First-principles data

r2SCAN (VASP, relaxed, k points: 4, spin orbit: False) gives the tin dopant replacing silicon at site 1 of atomic plane 4 (coordinated by 4 Si) at the interface between silicon and amorphous Mo0.33Si0.67, sample 3 a ΔE_seg (bulk reference) of 0.3 eV, an n-SBH change of -0.08 eV and a dopant-induced volume change ΔV of 6.61 Å^3.

the mean of r2SCAN and BEEF-vdW gives O on 2 ML Ni/Cu(111) under -1% strain an adsorption energy of oxygen at a coverage of 1/4 ML of -2.44 eV and a layer inversion energy for the two outermost layers under adsorbed oxygen of 0.00 eV/atom.